DFT results

* LaAu4Ga2Al (R-3m): r2SCAN unscreened plasma energy of free electrons 5.02 eV, least unscreened plasma energy over polarisations 3.61 eV, lowest plasmon 12.03 eV, plasmonic quality −ε1/ε2 at 633 nm 0.45, sunlight absorbed by an opaque piece 32 %, daylight through a 10 nm film 22 %
* Na4Ra3Sb4 (Immm): r²SCAN+rVV10 mean Bader charge (Na) 0.77 e, mean Bader charge (Ra) 1.29 e, mean Bader charge (Sb) -1.74 e